Computed values

At the r²SCAN level, calcium- and zirconium-codoped wurtzite AlN, with 16.7% and 16.7% of cation sites occupied, respectively ((0001)-oriented film at -2% biaxial strain, single Al₃₂Ca₈Zr₈N₄₈ special quasirandom structure) (remark: not checked against measurements) shows a static dielectric constant in the c-plane, strain-clamped of 10.16 and a static k value along c at fixed strain of 12.49.
According to optB88-vdW//r2SCAN+rVV10, the reaction GaMe3 → GaMe2* + Me* (GaMe3 = trimethylgallium) at a full inhibitor layer of (dimethylamino)trimethylsilane (bound by SiMe3(NMe2) → SiC5H14N* + ½ H2; 2.0 per nm²), less one molecule per cell, on Mo(110) (clean surface) (slab cell with a surface area of 1.54 nm²) (remark: not checked against measurements; from a constrained structure, not a true saddle; the true top may be higher) has an E_TS relative to the separated reactants of -1.50 eV and an activation barrier relative to the adsorbed state of 0.18 eV.
According to transition-state theory on optB88-vdW//r2SCAN+rVV10, bis(cyclopentadienyl)ruthenium adsorbed on a full inhibitor layer of 3-hexyne (bound by hexyne → C6H9* + ½ H2; 3.2 per nm²) on Ru(0001) (clean surface) (cell footprint 1.57 nm², gas pressure set to 10 Pa) (remark: not checked against measurements; with estimated vibrations) has a log10 of the equilibrium site occupancy (fraction of sites) by the intact molecule at 250 °C, neglecting reactions of -5.6.
According to r²SCAN, the C40 VSi2(0001) / 4 atomic planes of hcp Ru(0001) / C40 VSi2(0001) junction (listed bottom to top, 1:3:1 surface-cell match, strain ≤ 2.2%, close-packed rows parallel) (remark: this method missed its lab check; an idealized interface) has an adhesion work at the Ru/top VSi₂ interface of 4.81 J m-2.
According to rev-vdW-DF2 with HSE06 band edges, Fe on Ga's site in zinc-blende GaAs (F-43m) (with the pure elements as reservoirs) (remark: not checked against measurements) has a defect formation energy E^f for a mid-gap Fermi level of 1.80 eV and a stable charge state q at midgap E_F of -1 e.
According to scalar-relativistic Hartree-Fock, an isolated system of one neutral beryllium atom and one neutral yttrium atom (pair energy minus the sum of the isolated-atom energies, lowest state found) (remark: not checked against measurements) has an energy relative to the separated atoms at R = 0.35 Å of 985.2 eV, an energy relative to the separated atoms at R = 0.4 Å of 705.6 eV, an energy relative to the separated atoms at R = 0.45 Å of 514.8 eV, an energy relative to the separated atoms at R = 0.5 Å of 383.8 eV, an energy relative to the separated atoms at R = 0.6 Å of 227.7 eV and an energy relative to the separated atoms at R = 0.7 Å of 144.7 eV.
According to r2SCAN+rVV10, a free-standing HfO₂ slab (parent phase: monoclinic P21/c, orientation: (011), cation layers: 8) (HCl uptake: 3 per 37 Å² per face) (remark: not checked against measurements; some molecules are loosely bound and turn easily; sensitive to the arrangement of H; the k-mesh can miss a band edge) has an ionization energy averaged over both surfaces of 8.30 eV, a mean of the top- and bottom-surface EAs of 4.13 eV and a calculated band gap (counting any surface states) of 4.17 eV.
At the transition-state theory on RPBE//r2SCAN+rVV10 level, the etch step (*O)2SiF(OH) + HF(g) → (*O)2SiF2 + H2O(g) (HF replacing OH) on α-quartz SiO₂(0001) with a silanol number of 9.7 OH/nm² (all geminal) (1.44 nm² slab model) (remark: r2SCAN+rVV10 missed its lab check on barriers) shows a log10 of the reaction rate per free site in s⁻¹ from the gas phase at 1 Torr and 25 °C of -13.2, a log10 of the reaction rate per free site in s⁻¹ from the gas phase at 1 Torr and 250 °C of -6.7, a log10 of the reaction rate per free site in s⁻¹ from the gas phase at 1 Torr and 600 °C of -3.2, a log₁₀ of the surface reaction rate constant k (s⁻¹) from the adsorbed state at 25 °C of -7.2 and a log₁₀ of the surface reaction rate constant k (s⁻¹) from the adsorbed state at 250 °C of 1.1.
At the HSE level, Cu hopping between interstitial positions in rhombohedral perovskite LaAlO₃ (path: the lowest for long-range travel, charge +2) (remark: rough, as the host's stress is far from linear; depends on the cell's size; not checked against measurements) shows an activation volume for migration (positive when the barrier increases with pressure) of 4.4 Å^3.
At the DD-PBE0 level, H_i in a-In-Ga-O (In:Ga = 1:5) (180-atom model no. 4) (remark: a learned potential made the glass; not checked against measurements) shows a charge transition level ε(+1/-1) below the CBM using the lowest-energy site of each charge state (-1 state restricted to the hydride) of 0.22 eV and a thermodynamic (+1/-1) level measured downwards from the conduction band minimum, with the site optimized separately for each charge state of 0.29 eV.
At the r²SCAN level, the (100) facet of TiO₂ (P4₂/mnm) (rutile structure, 18.4 Å thick slab, O-terminated on both sides, relaxed in a (1×1) surface cell, cleaved between atomic planes 0.50 Å apart, Ti atom 0.98 Å below the topmost atom) shows an out-of-plane displacement Δz from the bulk site (positive outward) of -0.03 Å, a lateral atomic relaxation from the bulk-truncated position of 0.11 Å, a partial charge from Bader analysis of 2.28 e and a nearest Ti–O separation of 1.834 Å.
According to optB88-vdW//rev-vdW-DF2, the reaction AlH3(N(CH3)3)* → AlH3* + N(CH3)3* on Al/Ni-terminated NiAl(110) precovered with 1.2 acac per nm² (1.64 nm² cell, acac: acetylacetonate) (remark: the same calculation in rev-vdW-DF2 missed its lab check on clean surfaces' barriers; only an estimate, as no saddle converged; the clean surface's cell may differ in width; the clean surface's value is doubtful) has a ΔE_TS relative to the clean surface (gas-phase reference for both) of -0.12 eV.